Computed values

| crystal | symmetry | system | functional | result |
|---|---|---|---|---|
| Lu2O2Se | No. 164 | - | DFT (r2SCAN) | calculated density 9.45 g/cm^3; energy relative to the most stable decomposition products -75 meV per atom; cohesion energy 6.72 eV/atom |
| Ta14Re2PdSe2 | No. 139 | spin polarization neglected | r2SCAN+rVV10 | calculated density 15.73 g/cm^3; cohesion energy 7.81 eV/atom; D(EF) 0.485 per eV per atom |